Computed values

Task: estimate the r2SCAN+rVV10 on rescaled rev-vdW-DF2 geometries result for a layer of atomic O on the Si-terminated MnP-type RhSi(011) surface (b<a<c, O areal density 10.1 nm⁻²) (remark: the same calculation in rev-vdW-DF2 missed its lab check on pure metals; the layer reconstructs the surface, and other reconstructions may be lower; metastable, as a structure with a displaced host atom lies over 1 eV lower).
Answer: per-O average adsorption energy relative to gaseous H₂O minus gaseous H₂, negative if exothermic -0.32 eV